Calculated properties

Calculations on the reaction IrCp(CO)2* + O* → IrCp(CO)* + CO2* on Ir(111) precovered with 5.0 O per nm² (supercell area of 1.61 nm²) with rev-vdW-DF2 yield an Ir-C separation at the saddle point for the dissociating bond of 2.42 Å, a forming C-O bond distance at the TS of 1.84 Å, an abs(ν_imag) at the TS, rigid slab of 366 1/cm, a transition-state net Bader charge of the adsorbate of -0.49 e and a ΔE_ZPE‡ for the forward reaction of -0.04 eV.